{"compound": "intermetallic Mg3Y3Zn2Al", "space_group": "P-62m", "system": "(10-10) facet, 6.6 Å thick film", "method": "HISS", "computed band gap [eV]": 0.00}
{"compound": "Ca2PdPtAu2Al4", "space_group": "Amm2", "method": "HSE12s+SOC", "computed band gap [eV]": 0.00}